DFT results

- P segregated at the Σ7 (321)[1̄11] symmetric tilt grain boundary in fcc Rh, area per solute atom of 0.81 nm²: r2SCAN (remark: this method missed its lab check) segregation energy at the most stable site, relative to a substitutional site in bulk Rh (negative = favorable segregation) -1.68 eV
- W₂C (P3̄1m, no. 162), Ag replacing C (Ag_C), lowest-energy inequivalent site, rich limits bounded by the elemental phases or spontaneous vacancy formation, competing compounds not considered: RPBE on r2SCAN geometries (remark: not checked against measurements) Ag impurity formation energy in the W-rich limit, referenced to bulk Ag 6.19 eV, Ag impurity formation energy in the C-rich limit, referenced to bulk Ag 6.29 eV
- 3.0×10²¹ cm⁻³ Al-doped SiC (polytype 4H, P63mc, Si-site dopant fraction 6.25%), neutral dopant in a periodic supercell, hexagonal site with 4 C neighbors, undoped r2SCAN lattice parameters, 3m site symmetry, without SOC: TASK on r2SCAN geometries (remark: not checked against measurements; another form is close in energy, and other methods may prefer it; the Fermi level is uncertain) energy difference between the valence band edge and the Fermi level (Ev − EF) 0.277 eV, distance of the Fermi level below the bottom of the conduction band 3.154 eV
- reaction of adsorbed NH₃ with adsorbed Cl to give adsorbed NH₂ and HCl on silicon-terminated IrSi(011) (lattice constants b < a < c): rev-vdW-DF2 (remark: this method missed its lab check) activation barrier from reactants adsorbed at infinite separation 1.42 eV
- bare W(110), ordered monolayer of the amine C4H11N (R-NH2 → RNH2*, R = butyl), 4.04 molecules per nm², 2 per cell: rev-vdW-DF2 (remark: this kind of calculation missed its lab check; such tilts were far too large) mean tilt angle θ of the tails relative to the surface normal 41 deg
- Cl₂(ads) on bare α-phase Al₂O₃(0001), coverage 0.73 per nm², reacted: split into Cl (on O) and Cl (on Al), 1 Cl-Cl bond opened: rev-vdW-DF2//r2SCAN+rVV10 (remark: not checked against measurements; other products may be lower) reactive adsorption energy from the gas (negative if exothermic) -0.79 eV
- nitrided SiO2 on Si(001), O atom (bonded to 2 Si at 1.62 to 1.65 Å with an angle of 153°; 3.1 Å from the defect's centre; 0.9 Å into the amorphous SiO2 from the interface) at an N dangling bond (backed by two Si) with S in place of the N (charge 0; 2.1 Å into the amorphous SiO2 from the interface) in a stack: HSE06 ΔSCF (remark: atoms' shifts narrowly missed their lab check; one small model of the interface) ΔBE(O 1s) vs. the interior mean of defect-free amorphous SiO₂ -0.68 eV
- non-crystalline In–Ga–Zn oxide with [In]:[Ga]:[Zn] = 1:3:2, O atom (bonded to 1 In, 1 Ga and 1 Zn at 1.82 to 2.05 Å), defect-free quenched configuration #3: HSE06 on r2SCAN geometries (remark: such values missed their lab check; a learned potential made the glass) ¹⁷O quadrupole coupling constant (C_Q) 4.81 MHz
- gaseous 1-C4F8, name: octafluoro-1-butene: ωB97M-V//ωB97X-D3(BJ) vertical ionization energy 10.79 eV, IE_ad 10.22 eV, electron affinity (adiabatic) 0.39 eV
- formation of H₂O and SiH(OSiH₃)₃ from H₂O₂ and SiH(SiH₃)(OSiH₃)₂ in aqueous solution, in pure water, 1 M undissociated molecules, continuum solvation only: LC-ωPBE-D3(BJ)/SMD//B3LYP-D4 (remark: checked against only a few measurements) Gibbs free energy of reaction at 25 °C -540.3 kJ mol⁻¹
- rock-salt MgO, (001) film clamped to the lattice of VN, space group I4/mmm, pseudocubic axes a ≤ b, single domain at 0 K and fixed strain: PBEsol (remark: not checked against measurements; r2SCAN+rVV10 misses the rise in permittivity seen in real (Be,Mg)O films) mean static relative permittivity 10.1, out-of-plane static dielectric constant 15.5, εs along a 7.40, static permittivity in the b direction 7.40, static relative permittivity along the c axis 15.5
- OH-terminated amorphous TiO₂ (4.1 OH nm⁻²), reaction MoCl5 → MoCl4* + Cl* at a full inhibitor layer of butanethiol (bound by BuSH + OH* → C4H9S* + H2O; 2.7 per nm²), A = 1.46 nm² per cell: optB88-vdW//r2SCAN+rVV10 (remark: not checked against measurements; one patch of a glass that a learned potential made) reaction energy with the products still adsorbed, referenced to the separated reactants -0.92 eV